First-principles data

GaAl2P3 in C2221, (110) surface, 5.2 Å film by HISS (remark: doubtful: it includes the strain energy of another functional's geometry) → surface energy σ 1.19 J m⁻²
SeO2 in P212121, In substituting for Se, 1 in 8 by mTASK → net spin magnetisation per cell 1 μB, highest spin magnetic moment among all atomic sites 0.219 μB